First-principles data

Ru_i in amorphous Si4O5N2, +1 charge state, Fermi level at the middle of the gap, averaged over supercells using the most stable site in each | DD-PBE0 on r²SCAN geometries (remark: not checked against measurements; a learned potential made the glass) | dissolution energy with respect to a free Ru atom: -2.33 eV
TiN in Fm-3m, #225, B at a vacancy trap on the N sublattice, vacancy creation plus B insertion beside 6 Ti, B2H6 dissociating to supply B and give off H2, removed N at the pure element's chemical potential | RPBE on rescaled r²SCAN geometries (remark: not checked against measurements) | heat of solution without zero-point correction: 2.09 eV | energy of dissolution (r2SCAN ZPVE included): 1.79 eV
Ti2N in P4_2/mnm, #136, Ti-site Sn, chemical-potential range limited by precipitation of the pure elements or by vacancies forming spontaneously, without other compounds as competing phases | r2SCAN meta-GGA (remark: not checked against measurements) | E_sol(Sn), Ti-rich, μ_Sn = E_bulk(Sn): 4.04 eV | E_sol(Sn), N-rich, μ_Sn = E_bulk(Sn): 1.84 eV
extra strontium atom in fluorosilicate glass (SiOF) with F content of 7%, +1 charge state, Fermi level at the middle of the gap, averaged over supercells using the most stable site in each | r2SCAN meta-GGA (remark: not checked against measurements; the glass is a bond-switching model) | formation energy with μ_Sr = E(bulk Sr): -1.04 eV | dissolution energy with respect to a free Sr atom: -2.87 eV
TiAlN2 in I41/amd, O trapped at a vacancy of Al, O next to 2 Al and 3 Ti and 1 N, host N displaced off the lattice sites, including the vacancy's formation, O taken from O2 gas, removed Al referred to the pure element | PBEsol on rescaled r²SCAN geometries (remark: not checked against measurements; a site further from the vacancy may bind it more) | heat of solution without zero-point correction: 2.18 eV | energy of dissolution (r2SCAN ZPVE included): 2.22 eV
Bi_i in amorphous Ta2N, relaxation started from the biggest holes in the network, averaged over sites | r2SCAN meta-GGA (remark: not checked against measurements; a learned potential made the glass; the glass settled further at some sites) | formation energy with μ_Bi = E(bulk Bi): 1.09 eV
amorphous phase of InGaZnO4, one H2O molecule, energetically preferred site in one glass model, centered 2.09 Å from the nearest atom of the unperturbed network, closest approach H–O at 1.45 Å | rev-vdW-DF2 on r²SCAN+rVV10 geometries (remark: not checked against measurements; a learned potential made the glass; for the intact gas, which may also react with the glass) | ΔE_sol (free gas → dissolved state, negative if exothermic): -0.50 eV
amorphous phase of Si3N4, one Ar atom, energetically preferred site in one glass model, centered 2.28 Å from the nearest atom of the unperturbed network, closest approach Ar–N at 2.54 Å | r²SCAN on r²SCAN+rVV10 geometries (remark: not checked against measurements; a learned potential made the glass) | ΔE_sol (free gas → dissolved state, negative if exothermic): 2.70 eV